Within HSE06, an interstitially incorporated O$_2$ molecule in amorphous InGaZnO$_4$ prepared by melt quenching at 3 K/ps (at a site beside a void where it rests at charge 0 as a triplet O2 molecule, with O bonded to Zn at 2.43 Å, and O bonded to no metal) (remark: a learned potential made the glass; not checked against measurements, and a related check on crystals missed; one site in one model) is found to have a (1−/2−) CTL below the CBM of 0.58 eV.